Compound & Space group & Theory & Remark & Alloy formation enthalpy from the P1̄ parent compounds FePt₃Ni₂ and FeCo₃Ni₂ [meV per atom] \\
\hline
Fe₂Co₅PtNi₄ & No. 2 & MACE-MPA-0 (machine-learned potential) & - & -3.935 \\
Fe2CoPt5Ni4 & P1 & HSE06 & doubtful: it includes the strain energy of another functional's geometry & -29.16 \\